{"formula": "gas-phase dissociative ionization e⁻ + ZrCpBr2 → ZrCpBr⁺ + Br + 2 e⁻", "xc": "ωB97M-V//ωB97X-D3(BJ)", "remark": "not checked against measurements", "thermochemical threshold at 0 K [eV]": 10.66}
{"formula": "F⁻ production by DEA to gas-phase (COF)2 with OCFCO as the neutral fragment", "case": "parent molecule: oxalyl fluoride", "xc": "ωB97M-V//ωB97X-D3(BJ)", "remark": "not checked against measurements", "thermochemical threshold at 0 K [eV]": 1.64}
{"formula": "gas-phase DEA reaction InCl2(NiPr2) + e⁻ → InCl(NiPr2)⁻ + Cl", "xc": "ωB97M-V//ωB97X-D3(BJ)", "remark": "not checked against measurements", "thermochemical threshold at 0 K [eV]": 1.31}
{"formula": "gas-phase dissociative ionization e⁻ + RuMeCl → RuCl⁺ + CH3 + 2 e⁻", "xc": "r2SCAN-D4//ωB97X-D3(BJ)", "remark": "not checked against measurements; a ground state's spin is unsure", "thermochemical threshold at 0 K [eV]": 10.34}
{"formula": "gas-phase electron-impact dissociative ionization e + AlF2Br → AlFBr⁺ + F + 2e", "xc": "B2GP-PLYP-D3(BJ)//ωB97X-D3(BJ)", "remark": "not checked against measurements", "thermochemical threshold at 0 K [eV]": 14.55}
{"formula": "the gas-phase dissociative ionization e⁻ + VO(OH)2 → VO(OH)⁺ + OH + 2 e⁻", "xc": "PBE0-D3(BJ)//ωB97X-D3(BJ)", "remark": "not checked against measurements", "thermochemical threshold at 0 K [eV]": 12.71}
{"formula": "gas-phase electron-impact dissociative ionization LaI2(OH) + e⁻ → I⁺ + LaI(OH) + 2e⁻", "xc": "B2GP-PLYP-D3(BJ)//ωB97X-D3(BJ)", "remark": "not checked against measurements; includes a large, rough spin-orbit shift", "thermochemical threshold at 0 K [eV]": 14.22}
{"formula": "gas-phase dissociative electron attachment e⁻ + IrCp(PH3) → IrCp⁻ + PH3", "xc": "ωB97M-V//ωB97X-D3(BJ)", "remark": "not checked against measurements", "thermochemical threshold at 0 K [eV]": 1.21}
{"formula": "the gas-phase dissociative ionization e⁻ + SiMeCl2 → SiMeCl + Cl⁺ + 2 e⁻", "xc": "CCSD(T)//ωB97X-D3(BJ)", "remark": "not checked against measurements", "thermochemical threshold at 0 K [eV]": 16.19}
{"formula": "gas-phase DEA reaction TaO2H + e⁻ → Ta(O)H⁻ + O", "xc": "CCSD(T)//ωB97X-D3(BJ)", "remark": "not checked against measurements; spin-contaminated", "thermochemical threshold at 0 K [eV]": 5.82}
{"formula": "gas-phase dissociative ionization e⁻ + Mo(CNMe) → Mo⁺ + CNMe + 2 e⁻", "case": "CNMe: methyl isocyanide", "xc": "CCSD(T)//ωB97X-D3(BJ)", "remark": "not checked against measurements; a ground state's spin is unsure", "thermochemical threshold at 0 K [eV]": 7.69}
{"formula": "the gas-phase dissociative electron attachment e⁻ + IrCl(NH2) → Ir(NH2)⁻ + Cl", "xc": "B2GP-PLYP-D3(BJ)//ωB97X-D3(BJ)", "remark": "not checked against measurements; a ground state's spin is unsure; spin-contaminated", "thermochemical threshold at 0 K [eV]": 2.87}